| Formula | Space group | System | Method | Remark | Lowest Γ-point phonon frequency excluding acoustic modes (imaginary reported as negative) [1/cm] |
|---|---|---|---|---|---|
| Ti3Ir2Pt | P4/mmm, #123 | -2.4% (001) biaxial strain | r²SCAN | - | 66.24 |
| SrMgYWO6 | Cm, #8 | constrained to the CaMgYWO6 lattice | MACE-MPA-0 (machine-learned potential) | - | 97.22 |
| Ti2InC MAX phase | - | - | PBEsol | - | 67.46 |
| InSiTe2S | C2, #5 | - | rVV10 | - | 30.77 |
| Ta2Pb | I4/mmm, #139 | - | HSE06 | - | 122.9 |
| Ag3Al5 | Amm2, #38 | - | EAM (force field) | doubtful: it relaxed to a cell whose proportions differ from the given one's by over 8% | 73.62 |
| Ti3RePt2 | P4/mmm, #123 | - | HISS | - | 74.80 |
| TlInS | Cmcm | -2.4% biaxial strain in the (001) plane | r²SCAN | - | 31.51 |
| CaMnSe2O8 | C2/m, #12 | - | r²SCAN | - | 46.33 |
| Ag2Pd3Zn | P4/mmm, #123 | - | PBEsol | - | 77.95 |
| L12 Mn3Ge | Pm-3m | - | r²SCAN | - | 182.2 |
| AgIn2AsS2 | I-4m2, #119 | pressurized to 4 GPa | SevenNet-0 (machine-learned potential) | - | 31.39 |